{"formula": "AlGaNAs", "sg": "P222_1", "case": "-1% equibiaxial strain in (010)", "xc": "N12-SX", "theoretical bandgap [eV]": 0.00}